crystal & space group & case & method & remark & result \\
\hline
ordered Mg0.25Hg0.75Te & #121 & n-type carriers & HSE06 + SOC & - & absolute Seebeck coefficient S(T = 300 K) at doping level N = 1e+18 cm⁻³ -144 μV K⁻¹; absolute Seebeck coefficient S(T = 300 K) at doping level N = 1e+19 cm⁻³ -46 μV K⁻¹ \\
F1 O3 Ti1 Y1 & #12 & p-type conduction & r2SCAN + SOC & - & (PF/τ)_max (300 K) 20 ×10¹⁰ W/(m K² s); (PF/τ)_max (600 K) 24 ×10¹⁰ W/(m K² s); (PF/τ)_max (900 K) 23 ×10¹⁰ W/(m K² s) \\
Cu2 Ge1 S2 Te2 Zn1 & #5 & - & HSE06 + SOC & - & undoped thermopower S at 600 K with relaxation time inversely proportional to the DOS -658 μV K⁻¹; undoped thermopower S at 900 K with relaxation time inversely proportional to the DOS -456 μV K⁻¹ \\
rhombohedral bismuth(III) selenide & #166 & calculated at 300 K & r2SCAN+rVV10 & - & median group velocity of heat-carrying phonons along the direction of lowest thermal conductivity 0.99 km s⁻¹; median lifetime of heat-carrying phonons along the direction of lowest thermal conductivity 71 ps \\
Ba1 Cu1 La1 S1 Se2 & #63 & - & r2SCAN+rVV10 & - & energy above the ground-state hull 2 meV/atom; cohesive energy 5.10 eV/atom; ρ_calc 5.59 g/cc \\
Ba1 Mg1 P2 Sr1 & #36 & p-type conduction & HSE06 + SOC & - & absolute Seebeck coefficient S(T = 900 K) at doping level N = 1e+18 cm⁻³ 690 μV K⁻¹; absolute Seebeck coefficient S(T = 900 K) at doping level N = 1e+19 cm⁻³ 493 μV K⁻¹; absolute Seebeck coefficient S(T = 900 K) at doping level N = 1e+20 cm⁻³ 301 μV K⁻¹; absolute Seebeck coefficient S(T = 900 K) at doping level N = 1e+21 cm⁻³ 138 μV K⁻¹ \\
As4 Sr5 & #64 & - & r2SCAN + SOC & The undoped crystal's own electrons and holes change the coefficient by 10 μV/K or more up to 10¹⁸ per cm³ at 600 K and up to 10¹⁹ at 900 K, and the second set's often at heavier doping and lower temperature too. Those values hang on the gap, and on giving electrons and holes the same relaxation time. r2SCAN usually makes a gap too narrow. HSE06 gives these bands a gap of 1.03 eV & undoped conductivity σ divided by scattering time τ at 600 K 0.019 ×10¹⁸ per Ω m s; undoped conductivity σ divided by scattering time τ at 900 K 0.27 ×10¹⁸ per Ω m s \\
Ba1 Cl1 N1 O3 & #62 & - & r2SCAN & - & vibrational Helmholtz energy A_vib at 50 K 79 meV/atom; vibrational Helmholtz energy A_vib at 100 K 75 meV/atom; vibrational Helmholtz energy A_vib at 200 K 59 meV/atom; vibrational Helmholtz energy A_vib at 298 K 35 meV/atom; vibrational Helmholtz energy A_vib at 600 K -73 meV/atom; vibrational Helmholtz energy A_vib at 1000 K -269 meV/atom \\
Al1 Ni4 Zr5 & #83 & - & r2SCAN & - & ρ (I ∥ a) at 300 K 110 uOhm cm; resistivity ρ_c at T = 300 K 50 uOhm cm \\
In1 O1 Y3 & #221 & - & r2SCAN & - & vibrational Helmholtz energy A_vib at 50 K 32 meV/atom; vibrational Helmholtz energy A_vib at 100 K 28 meV/atom; vibrational Helmholtz energy A_vib at 200 K 8 meV/atom; vibrational Helmholtz energy A_vib at 298 K -22 meV/atom; vibrational Helmholtz energy A_vib at 600 K -158 meV/atom; vibrational Helmholtz energy A_vib at 1000 K -397 meV/atom \\
F6 Ni1 Ti1 & #148 & - & r2SCAN+U & - & vibrational Helmholtz energy A_vib at 50 K 57 meV/atom; vibrational Helmholtz energy A_vib at 100 K 55 meV/atom; vibrational Helmholtz energy A_vib at 200 K 44 meV/atom; vibrational Helmholtz energy A_vib at 298 K 26 meV/atom; vibrational Helmholtz energy A_vib at 600 K -70 meV/atom; vibrational Helmholtz energy A_vib at 1000 K -254 meV/atom \\
Ca5Al2P6 & Pbam & at 600 K & r2SCAN & - & phononic part of the thermal conductivity for heat flow along the crystallographic a axis 2.1 W/m·K; lattice thermal conductivity along the b axis 1.8 W/m·K; lattice part of the thermal conductivity along c 3.0 W/m·K \\